Computed values

When gaseous Co(C2H5)Cl2I is calculated with r2SCAN-D4//ωB97X-D3(BJ) (remark: spin-contaminated; a ground state's spin is unsure), the energy of the quartet relative to the doublet is -47.5 kJ/mol.